Computed values

formula  symmetry  system  functional  BEEF-vdW ensemble spread of the H* binding energy [eV]  BEEF-vdW ensemble spread in ΔE_ads(CO) [eV]  BEEF-vdW ensemble uncertainty in the adsorption energy difference between H and CO [eV]
magnesium palladium cadmium boride (Mg₂Pd₇CdB₂)  Cmmm  (010)-oriented surface, slab: large  the study of adsorption in BEEF-vdW (on RPBE's structures)  0.06  0.15  0.12